Calculated properties

HSE run on Mg2ZnBeTe4 in Pc, carriers: holes finished: hole mass in HSE06, in the lightest direction = 0.54 mₑ, hole mass in HSE06, in the heaviest direction = 1.06 mₑ, assured density-of-states mass of the holes in HSE06 = 0.65 mₑ, complexity factor of the holes in HSE06 = 0.9, assured complexity factor of the holes in HSE06 = 0.9, least vertical distance from the holes' band to the next, near its edge, in HSE06 = 0.03 eV